With GGA-PBEsol, we obtain for Zr4Zn6AlSn5 intermetallic (Fmmm) (remark: doubtful) an energy of mixing from Zr2Zn3Al3 and Zr2Zn3Sn3 in the Pmmm structure of -3.577 meV/atom.